crystal  space group  case  method  remark  result
HfZrO4  No. 7  Al-N pair (AlZr–NO), polar orthorhombic phase, Hf and Zr in alternate (001) planes, charge -1, spin 1/2, on the O site with 1 Hf and 2 Zr at a mean 2.11 Å, about C1 symmetry, nucleus: O with 2 Hf at 2.05 to 2.12 Å and 1 Zr at 2.16 Å, 2.88 Å from the atom with the most spin  hybrid DFT (HSE06)  -  isotropic ¹⁷O hyperfine coupling a -7.59 MHz; axial ¹⁷O hyperfine coupling b (A∥ = a + 2b) -3.29 MHz; quadrupole coupling eQVzz/h of ¹⁷O 1.86 MHz; field-gradient asymmetry η 0.75; net spin on the atom (in its Voronoi cell) 0.018 electrons; net s spin on the atom (in its PAW sphere) 0.001 electrons
tetragonal SrTiO3  No. 140  Ir on the Ti site (IrTi), charge 0, spin 1/2, about C1 symmetry, nucleus: O with 1 Ti at 1.94 Å, 1 Ir at 1.97 Å and 2 Sr at 2.67 to 2.70 Å, 1.97 Å from the atom with the most spin, mean of 2 alike  PBEsol on HSE06 geometries  some of the distortion may be the host's own  isotropic ¹⁷O hyperfine coupling a -1.35 MHz; axial ¹⁷O hyperfine coupling b (A∥ = a + 2b) -11.3 MHz; quadrupole coupling eQVzz/h of ¹⁷O -4.38 MHz; net spin on the atom (in its Voronoi cell) 0.080 electrons
quartz (SiO2)  No. 154  C-K pair (C_Si–K_i), charge 0, spin 1/2, about C1 symmetry, nucleus: O with 1 C at 1.37 Å, 1 Si at 1.64 Å and 1 K at 2.48 Å, 1.37 Å from the atom with the most spin  DD-PBE0 on HSE06 geometries  -  isotropic ¹⁷O hyperfine coupling a -13.7 MHz; axial ¹⁷O hyperfine coupling b (A∥ = a + 2b) -16.3 MHz; quadrupole coupling eQVzz/h of ¹⁷O -9.37 MHz; net spin on the atom (in its Voronoi cell) 0.082 electrons
A-La2O3  -  Zr-H pair (Zr_La–H_i), charge +1, spin 1/2, about C1 symmetry, nucleus: O with 1 Zr at 2.17 Å and 3 La at 2.48 to 2.57 Å, 2.52 Å from the atom with the most spin  r2SCAN on HSE06 geometries  this charge is never the stable one; in a test radical the isotropic part was over 25% off the all-electron value  isotropic ¹⁷O hyperfine coupling a -13.1 MHz; axial ¹⁷O hyperfine coupling b (A∥ = a + 2b) -4.42 MHz
monoclinic ZrO2  P21/c  Nb on Zr's site next to interstitial O, charge 0, spin 1/2, about C1 symmetry, nucleus: O with 3 Zr at 2.04 to 2.18 Å, 2.56 Å from the atom with the most spin  PBEsol on HSE06 geometries  this charge is never the stable one  isotropic ¹⁷O hyperfine coupling a -5.78 MHz; axial ¹⁷O hyperfine coupling b (A∥ = a + 2b) -6.44 MHz; quadrupole coupling eQVzz/h of ¹⁷O -0.68 MHz; net spin on the atom (in its Voronoi cell) 0.040 electrons
wurtzite ZnO  P63mc  Al on Zn's site next to Cu on Zn's site, charge +1, spin 1/2, about Cs symmetry, nucleus: O with 1 Al at 1.77 Å, 2 Zn at 2.01 to 2.02 Å and 1 Cu at 2.18 Å, 2.18 Å from the atom with the most spin  hybrid DFT (HSE06)  -  isotropic ¹⁷O hyperfine coupling a 0.50 MHz; axial ¹⁷O hyperfine coupling b (A∥ = a + 2b) -1.48 MHz; quadrupole coupling eQVzz/h of ¹⁷O 0.96 MHz; field-gradient asymmetry η 0.31; net spin on the atom (in its Voronoi cell) 0.004 electrons; net p spin on the atom (in its PAW sphere) 0.004 electrons
rutile SnO2  P42/mnm  Ga on Sn's site next to a vacancy of O, charge +2, spin 1/2, about Cs symmetry, nucleus: O with 1 Ga at 1.96 Å and 2 Sn at 2.11 Å, 2.74 Å from the atom with the most spin, mean of 2 alike  hybrid DFT (HSE06)  -  isotropic ¹⁷O hyperfine coupling a -4.62 MHz; axial ¹⁷O hyperfine coupling b (A∥ = a + 2b) -5.59 MHz; quadrupole coupling eQVzz/h of ¹⁷O 6.52 MHz; field-gradient asymmetry η 0.31; net spin on the atom (in its Voronoi cell) 0.029 electrons; net s spin on the atom (in its PAW sphere) 0.001 electrons
alpha-Al2O3  No. 167  Ga-Ga pair (GaAl–GaAl), charge -1, spin 1/2, about C1 symmetry, nucleus: O with 3 Al at 1.81 to 1.93 Å, 2.27 Å from the atom with the most spin  hybrid DFT (HSE06)  this charge is never the stable one  isotropic ¹⁷O hyperfine coupling a -59.1 MHz; axial ¹⁷O hyperfine coupling b (A∥ = a + 2b) -5.81 MHz; quadrupole coupling eQVzz/h of ¹⁷O 2.39 MHz; field-gradient asymmetry η 0.72; net spin on the atom (in its Voronoi cell) 0.043 electrons; net s spin on the atom (in its PAW sphere) 0.006 electrons
m-HfO2  -  La-Zr pair (LaHf–ZrHf), charge 0, spin 1/2, about C1 symmetry, nucleus: O with 2 Hf at 2.04 to 2.10 Å, 1 O at 2.09 Å and 1 La at 2.36 Å, with the most spin  DD-PBE0 on HSE06 geometries  -  isotropic ¹⁷O hyperfine coupling a -53.2 MHz; axial ¹⁷O hyperfine coupling b (A∥ = a + 2b) -80.4 MHz; quadrupole coupling eQVzz/h of ¹⁷O -8.09 MHz; net spin on the atom (in its Voronoi cell) 0.485 electrons
beta-Ga2O3  C2/m  Ca on Ga's site next to F on O's site, charge +1, spin 1/2, on the O site with 3 Ga at a mean 1.91 Å and the Ga site with 6 O at a mean 2.00 Å, about C1 symmetry, nucleus: O with 2 Ga at 1.90 to 2.07 Å and 1 Ca at 2.31 Å, with the most spin  r2SCAN on HSE06 geometries  in a test radical the isotropic part was over 25% off the all-electron value  isotropic ¹⁷O hyperfine coupling a -90.3 MHz; axial ¹⁷O hyperfine coupling b (A∥ = a + 2b) -106 MHz
cubic Y2O3  No. 206  Si on the Y site (SiY), charge 0, spin 1/2, on the Y site with 6 O at a mean 2.28 Å, about C1 symmetry, nucleus: O with 4 Y at 2.21 to 2.30 Å, 4.17 Å from the atom with the most spin  DD-PBE0 on HSE06 geometries  this charge is never the stable one  isotropic ¹⁷O hyperfine coupling a -14.1 MHz; axial ¹⁷O hyperfine coupling b (A∥ = a + 2b) -2.57 MHz; net spin on the atom (in its Voronoi cell) 0.059 electrons
rutile TiO2  -  Ga-Ga pair (GaTi–GaTi), charge -1, spin 1/2, about C2 symmetry, nucleus: O with 2 Ga at 2.04 Å and 1 Ti at 2.16 Å, with the most spin  hybrid DFT (HSE06)  this charge is never the stable one  isotropic ¹⁷O hyperfine coupling a -53.9 MHz; axial ¹⁷O hyperfine coupling b (A∥ = a + 2b) -133 MHz; quadrupole coupling eQVzz/h of ¹⁷O -13.9 MHz; field-gradient asymmetry η 0.03; net spin on the atom (in its Voronoi cell) 0.902 electrons; net s spin on the atom (in its PAW sphere) 0.013 electrons